* clean Si0.25Ge0.75(001)-2×1, band of the symmetric Si-Cl stretch of Cl bonded to Si (mixed with the Si-Si stretch of SiH bonded to two Cl and Si; one mode per cell) at the reacting site after the step SiH2Cl2(g) → SiHCl2* + H* (at the two atoms of one dimer (bare Si and bare Si)), 2.5 nm² supercell: GGA-PBEsol (remark: not checked against measurements; the product may have lower forms) infrared band strength per cell for out-of-plane polarisation 23 km/mol
* Si(110), with one H on each top Si atom, band of the bend of SiH bonded to three Si (6 modes per cell) at the reacting site before the step Si-H* + SiMe3(NMe2) → Si-SiMe3* + HNMe2, 1.3 nm² cell: rev-vdW-DF2 (remark: not checked against measurements) infrared band strength per cell for out-of-plane polarisation 3.6 km/mol
* diamond(111), with one H on each top C atom, band of the umbrella of CH3 bonded to Si (mixed with the bend of CH bonded to three C; 2 modes per cell) at the reacting site after the step C-H* + SiMe3(NMe2) → C-SiMe3* + HNMe2, 0.9 nm² cell: r2SCAN+rVV10 (remark: not checked against measurements; the product may have lower forms) infrared band strength per cell for out-of-plane polarisation 5.6 km/mol
* OH-terminated amorphous SiO2 (4.1 OH nm⁻²), band of the bend of OH bonded to Si (mixed with the antisymmetric Si-O stretch of O bonded to two Si; the 2nd highest in wavenumber of 3 such; one mode per cell) at the reacting site before the step O-H* + O-SiMe2(NMe2)* → (O)2SiMe2* + HNMe2 (earlier: SiMe2(NMe2)2 binds at O-H and loses NMe2 as HNMe2), 1.5 nm² supercell: GGA-PBEsol (remark: not checked against measurements; one small patch, and a learned potential made the glass) infrared band strength per cell for out-of-plane polarisation 53 km/mol
* OH-covered wurtzite ZnO(10-10) with 3.0 terminal OH nm⁻², 3.0 bridging OH nm⁻² and 3.0 H2O nm⁻², band of the Zn-O stretch of OH bonded to Zn (mixed with the torsion of OH bonded to Zn; 4 modes per cell), 1.3 nm² supercell: rev-vdW-DF2 (remark: not checked against measurements) infrared band strength per cell for out-of-plane polarisation 39 km/mol
* β-Si3N4(0001) (NH2: 6.0 nm⁻², NH: 6.0 nm⁻²), band of the scissor of NH2 bonded to Si (3 modes per cell) at the reacting site after the step N-H* + Hf(MeCp)2Me(OMe) → N-Hf(MeCp)2(OMe)* + CH4, 1.5 nm² supercell: GGA-PBEsol (remark: not checked against measurements; the product may have lower forms) infrared band strength per cell for out-of-plane polarisation 67 km/mol
* hydroxyl-covered (0001) face of alpha-Al2O3 with 15.3 bridged OH groups/nm², band of the Al-O stretch of OH bonded to two Al (3 modes per cell) at the reacting site after the step O-H* + Hf(MeCp)2Me(OMe) → O-Hf(MeCp)2(OMe)* + CH4, 1.4 nm² supercell: GGA-PBEsol (remark: not checked against measurements; the product may have lower forms; rough, from few k-points) integrated IR absorption intensity per cell, summed over both in-plane polarisations 1000 km/mol
* hydroxyl-terminated monoclinic HfO2(-111) with 2.3 terminal and 2.3 bridged OH per nm², band of the bend of OH bonded to two Hf (the lower in wavenumber of 2 such; 2 modes per cell) at the reacting site before the step O-H* + HfBr4 → O-HfBr3* + HBr, 1.3 nm² supercell: r2SCAN+rVV10 (remark: not checked against measurements) infrared band strength per cell for out-of-plane polarisation 58 km/mol
* OH/H-terminated Ge(100)-(2×1) (one of each per dimer, all OH on the same side of the dimer row), band of the Ge-H stretch of GeH bonded to three Ge (one mode per cell) at the reacting site after the step O-H* + MoO2Cl2 → O-MoO2Cl* + HCl, 1.3 nm² supercell: rev-vdW-DF2 (remark: not checked against measurements; the product may have lower forms) infrared band strength per cell for out-of-plane polarisation 2.4 km/mol
* bare Cu(111) surface, band of the skeletal bend at CH bonded to two C (mixed with the skeletal bend at CH bonded to two C and Cu; skeletal bend at C bonded to two C and N; the highest in wavenumber of 5 such; one mode per cell) at the reacting site after the step aniline → NHPh* + H* (aniline dissociates at a bond to H), 0.9 nm² supercell: r2SCAN+rVV10 (remark: not checked against measurements; the product may have lower forms) infrared band strength per cell for out-of-plane polarisation 0.3 km/mol
* hydroxylated monoclinic ZrO2(-111) (bridging OH density 4.5 nm⁻²), band of the skeletal bend at Zr bonded to Cl and six O (mixed with the Hf-O stretch of O bonded to Hf and two Zr; bend of OH bonded to Hf and Zr; one mode per cell) at the reacting site after the step O-H* + HfCl4 → O-HfCl3* + HCl, 1.3 nm² supercell: GGA-PBEsol (remark: not checked against measurements; the product may have lower forms; rough, from few k-points) integrated IR absorption intensity per cell, summed over both in-plane polarisations 220 km/mol
* otherwise H-covered 3C-SiC(001)-2×1, band of the bend of SiH bonded to two C and Si (the lower in wavenumber of 2 such; one mode per cell) at the reacting site after the step C2H2(g) → C2H2* (at the two atoms of one dimer (bare Si and bare Si)), 1.5 nm² cell: rev-vdW-DF2 (remark: not checked against measurements; the product may have lower forms; less sure, as it couples to atoms that were held) infrared band strength per cell for out-of-plane polarisation 0.2 km/mol